DFT results

r²SCAN run on intermetallic AgNi₅ (Pmmm) (remark: without LO-TO splitting) finished: highest phonon wavenumber at q = 0 (without LO–TO splitting) = 276 1/cm
rVV10 run on GaInSeTe (P3m1) finished: lowest Γ-point phonon frequency excluding acoustic modes (imaginary reported as negative) = 15.83 1/cm